At the one-shot HSE06 on r2SCAN+rVV10 orbitals and geometries level, an m-HfO2 (001) slab in vacuum (P21/c, 6 cation layers) (2×1 cell, bare, doped with 1 Al for Hf and 1 interstitial H per 53 Å² cell, dopants in the outermost cation layer) (remark: the same calculation in r2SCAN+rVV10 missed its lab check) shows a dopant segregation energy referenced to the central layers of the film (negative values favour segregation) of -2.358 eV per Al.
At the LDA on r2SCAN+rVV10 geometries level, a free-standing (001) film of 6 cation layers cut from polar orthorhombic (Pca21) ZrO2 (polar axis c, 1×2 cell, with 2 × (OH⁻ added on the positive face and H⁺ added on the negative face), doped with 2 Al for Zr and 1 O vacancy per 53 Å² cell, dopants in the outermost cation layer at the polarization's negative face) (remark: the same calculation in r2SCAN+rVV10 missed its lab check; includes a lasting rearrangement of the host; the doped film is only metastable with the dopants in the middle) shows a dopant segregation energy referenced to the central layers of the film (negative values favour segregation) of -1.030 eV per Al.